First-principles data

Compound & System & Theory & Remark & Result \\
\hline
amorphous SiO₂ surface with 4.1 OH groups per nm² & band of the O-C stretch of CH3 bonded to O (mixed with the antisymmetric Si-O stretch of O bonded to two Si; the lower in wavenumber of 2 such; one mode per cell) at the reacting site after the step O-H* + SiPh(OMe)3 → O-SiPh(OMe)2* + MeOH, A_cell = 1.5 nm² & PBEsol & one small patch, and a learned potential made the glass; the product may have lower forms & average interatomic distance in the bonds that stretch 1.439 Å \\
silicon (100)-(2×1) surface with one OH group and one hydrogen atom per dimer and the groups lined up on one side of the row & band of the Mo-O stretch of O bonded to Mo and Si (mixed with the Si-O stretch of O bonded to Mo and Si; motion of the slab's own bonds; one mode per cell) at the reacting site after the step O-H* + MoO2Cl2 → O-MoO2Cl* + HCl, A_cell = 1.2 nm² & PBEsol & the product may have lower forms & average interatomic distance in the bonds that stretch 1.860 Å \\
otherwise H-covered Ge(110) & band of the Si-Si stretch of SiH3 bonded to Si (mixed with the Ge-Si stretch of SiH2 bonded to Ge and Si; one mode per cell) at the reacting site after the step Si2H6(g) → Si2H5* + H* (at two bonded surface atoms (bare Ge and bare Ge)), 1.4 nm² cell & r2SCAN+rVV10 & the product may have lower forms & average interatomic distance in the bonds that stretch 2.338 Å; bond-projected interatomic force constant in Cartesian coordinates 9.5 eV/Å²; proportion of the band due to the named motion 64 % \\
α-Al₂O₃(0001) (hydroxylated, bridging OH: 15.3 nm⁻²) & band of the Mo-O stretch of O bonded to Al and Mo (one mode per cell) at the reacting site before the step O-H* + O-MoF5* → (O)2MoF4* + HF (earlier: MoF6 binds at O-H and loses F as HF), A_cell = 1.4 nm² & r2SCAN+rVV10 & - & average interatomic distance in the bonds that stretch 1.759 Å; bond-projected interatomic force constant in Cartesian coordinates 31.9 eV/Å²; proportion of the band due to the named motion 73 % \\
GaN(101̄0) fully covered with Ga–OH and N–H groups (one adsorbate per top-layer Ga or N) & band of the O-H stretch of weakly hydrogen-bonded OH bonded to Ga (6 modes per cell), A_cell = 1.0 nm² & r2SCAN+rVV10 & - & average interatomic distance in the bonds that stretch 0.968 Å; bond-projected interatomic force constant in Cartesian coordinates 47.6 eV/Å²; H···O H-bond distance 2.38 Å \\
β-Si3N4(0001) with 6.0 NH2 and 6.0 NH per nm² & band of the antisymmetric C-H stretch of CH3 bonded to C (6 modes per cell) at the reacting site after the step N-H* + Hf(NEtMe)4 → N-Hf(NEtMe)3* + HNEtMe, 1.5 nm² cell & rev-vdW-DF2 & the product may have lower forms & average interatomic distance in the bonds that stretch 1.102 Å \\
pristine Ru(0001) & band of the antisymmetric C-H stretch of CH3 bonded to N (the higher in wavenumber of 2 such; 7 modes per cell) at the reacting site after the step Hf(NMe2)4 → Hf(NMe2)3* + NMe2*, A_cell = 1.0 nm² & PBEsol & the product may have lower forms & average interatomic distance in the bonds that stretch 1.109 Å \\